Simulation summary

compound & symmetry & functional & result \\
\hline
chalcopyrite CdSnAs2 & I-42d & r2SCAN+rVV10 & plasmonic quality factor −ε$_{1}$/ε$_{2}$ at 1550 nm 0.00; spectral reflectance at 1550 nm 35 %; visible light transmittance of a film 10 nm thick 36 %; absolute reflectance anisotropy between polarizations at 1550 nm 0 points \\
ordered Ta$_{0.5}$Nb$_{0.5}$S$_{2}$ & No. 10 & r²SCAN & plasmonic quality factor −ε$_{1}$/ε$_{2}$ at 1550 nm 1.12; spectral reflectance at 1550 nm 56 %; absolute reflectance anisotropy between polarizations at 1550 nm 65 points; intermediate principal plasma energy normalized to the largest 0.98 \\